First-principles data

At the r2SCAN ΔSCF level, an In atom (neighbours O at 2.02, 2.19, 2.28, 2.30 and 2.64 Å; H at 1.83 Å; nearest metal In at 3.17 Å; 1.83 Å from the defect) at interstitial H (charge -1; as H on metal; nearest metals In at 1.8 Å, In at 2.3 Å, In at 2.4 Å, In at 3.6 Å and In at 3.7 Å) in amorphous In-Zn oxide (In:Zn = 5:1) (remark: not checked against measurements; a learned potential made the glass; usually not the lowest form at this charge; includes a lasting rearrangement of the glass; without the cell's charged background, about 0.2 eV higher per unit of positive charge) shows a ΔEB(In 3d) with respect to the pristine-film In average of 0.30 eV. At the HSE06 ΔSCF on r2SCAN geometries level, an In atom (with a share of the trapped electrons; neighbours O at 2.10, 2.12 and 2.21 Å; nearest metal In at 2.85 Å; 2.49 Å from the defect) at interstitial H (charge -1; as a hydroxyl; nearest metals Zn at 2.4 Å, In at 2.5 Å, Zn at 2.6 Å, In at 2.8 Å and In at 3.1 Å) in amorphous In-Zn oxide (In:Zn = 2:1) (remark: not checked against measurements; a learned potential made the glass; metals trap two of the electrons, and in HSE06 such forms are almost never as stable as charge +1; includes a lasting rearrangement of the glass; without the cell's charged background, about 0.2 eV higher per unit of positive charge) shows a ΔEB(In 3d) with respect to the pristine-film In average of 0.01 eV. At the LAK ΔSCF on r2SCAN geometries level, an In atom (with a share of the trapped electrons; neighbours O at 2.08, 2.13 and 2.18 Å; nearest metal In at 2.95 Å; 4.0 Å from the defect) at an O vacancy holding one H (charge -1; as H on metal; the missing O was bonded to 2 In, 1 Ga and 1 Zn; nearest metals Ga at 1.9 Å, Zn at 2.1 Å, In at 2.2 Å, In at 2.4 Å and In at 3.6 Å) in amorphous phase of In-Ga-Zn-O with 3:2:1 cation stoichiometry (remark: not checked against measurements; a learned potential made the glass; it may ionize in a larger cell; metals trap two of the electrons, and in HSE06 such forms are almost never as stable as charge +1; without the cell's charged background, about 0.2 eV higher per unit of positive charge) shows a ΔEB(In 3d) with respect to the pristine-film In average of -0.87 eV. According to HSE06 ΔSCF on r2SCAN geometries, an In atom (with a share of the trapped electrons; neighbours O at 2.13, 2.13, 2.21 and 2.27 Å; nearest metal In at 2.92 Å; 5.44 Å from the defect) at interstitial H (charge -1; as a hydroxyl; nearest metals In at 2.6 Å, In at 2.7 Å, In at 2.7 Å, In at 2.7 Å and In at 2.9 Å) in amorphous In2O3 (a-In2O3) (remark: not checked against measurements; a learned potential made the glass; it may ionize in a larger cell; metals trap two of the electrons, and in HSE06 such forms are almost never as stable as charge +1; without the cell's charged background, about 0.2 eV higher per unit of positive charge) has a ΔEB(In 3d) with respect to the pristine-film In average of -0.66 eV. At the r2SCAN ΔSCF level, an In atom (neighbours O at 2.09, 2.14, 2.16, 2.21 and 2.47 Å; H at 1.96 Å; nearest metal Zn at 2.97 Å; 1.96 Å from the defect) at interstitial H (charge -1; as H on metal; nearest metals In at 2.0 Å, In at 2.0 Å, Ga at 2.6 Å, Zn at 3.2 Å and In at 3.3 Å) in amorphous In-Ga-Zn oxide (In:Ga:Zn = 2:3:1) (remark: not checked against measurements; a learned potential made the glass; usually not the lowest form at this charge; without the cell's charged background, about 0.2 eV higher per unit of positive charge) shows a ΔEB(In 3d) with respect to the pristine-film In average of -0.19 eV. At the r2SCAN ΔSCF level, a random atom in amorphous In-Ga-Zn oxide (In:Ga:Zn = 10:1:1) (defect-free) (remark: not checked against measurements; a learned potential made the glass) shows an avg. ΔBE(In 3d) (14 sites, vs. mean In BE of the defect-free film) of 0.05 eV, an In 3d core-level binding energy shift relative to the In average in the defect-free film (minimum over 14 sites) of -0.27 eV, a ΔBE(In 3d) relative to the In mean in the defect-free film (max of 14 sites) of 0.32 eV, an intersite spread in the chemical shift of the In 3d photoelectron binding energy (1σ, 14 sites) of 0.17 eV, an avg. ΔBE(In 3d) (6 sites bonded to 5 O, vs. mean In BE of the defect-free film) of 0.11 eV and an avg. ΔBE(In 3d) (8 sites bonded to 6 O, vs. mean In BE of the defect-free film) of 0.01 eV. According to r2SCAN ΔSCF, an In atom (neighbours O at 2.07, 2.14, 2.17 and 2.23 Å; H at 1.97 Å; nearest metal Zn at 3.22 Å; 1.97 Å from the defect) at an O vacancy holding one H (charge +1; as H on metal; the missing O was bonded to 2 In and 1 Ga; nearest metals In at 2.1 Å, In at 2.3 Å, Ga at 2.7 Å, Zn at 3.0 Å and Ga at 3.2 Å) in amorphous phase of In-Ga-Zn-O with 2:1:3 cation stoichiometry (remark: not checked against measurements; a learned potential made the glass; includes a lasting rearrangement of the glass; without the cell's charged background, about 0.2 eV higher per unit of positive charge) has a ΔEB(In 3d) with respect to the pristine-film In average of 0.55 eV. At the HSE06 ΔSCF on r2SCAN geometries level, the nearest metal to an H on metal at interstitial H (charge -1) in indium gallium oxide (amorphous, 2 In per 1 Ga) (remark: not checked against measurements; a learned potential made the glass; without the cell's charged background, about 0.2 eV higher per unit of positive charge; some sites include a lasting rearrangement of the glass; most sites probably have a lower form) shows an avg. ΔBE(In 3d) (21 In sites, vs. mean In BE of the defect-free film) of -0.17 eV, an In 3d XPS binding-energy shift from the element's average in the defect-free film (lowest of 21 sites occupied by In) of -0.72 eV, a XPS binding-energy shift of In 3d from the indium average in the defect-free film (highest value among 21 sites where the probed atom is In) of 0.51 eV, a chemical shift of the In 3d binding energy with respect to its average in the defect-free film, averaged over the 4 In atoms bound to 4 O and 1 H of -0.07 eV, a chemical shift of the In 3d binding energy with respect to its average in the defect-free film, averaged over the 14 In atoms bound to 5 O and 1 H of -0.23 eV and a chemical shift of the In 3d binding energy with respect to its average in the defect-free film, averaged over the 3 In atoms bound to 6 O and 1 H of -0.01 eV.